Simulation summary

formula, case, functional, remark, result
B20 RhGe, r²SCAN geometry, r2SCAN with spin–orbit coupling + Boltzmann transport with a constant mean free path, not checked against measurements, "three-axis-averaged transverse orbital Δρ/ρ(0) at Bℓ = 100 T nm (ℓ the mean free path) 2.7 %; three-axis-averaged transverse orbital Δρ/ρ(0) at Bℓ = 1000 T nm (ℓ the mean free path) 110 %; longitudinal orbital MR (three-axis average, field × mean free path = 100 T nm) 0.36 %; longitudinal orbital MR (three-axis average, field × mean free path = 1000 T nm) 5.7 %"
low-density amorphous structure of InGaZnO4 at 4.75 grams per cubic centimetre, "O atom (bonded to 1 In, 1 Ga and 2 Zn at 1.85 to 2.20 Å), defect-free, melt-quenched sample 5", LAK on r2SCAN geometries, such values missed their lab check; a learned potential made the glass, ¹⁷O C_Q -2.62 MHz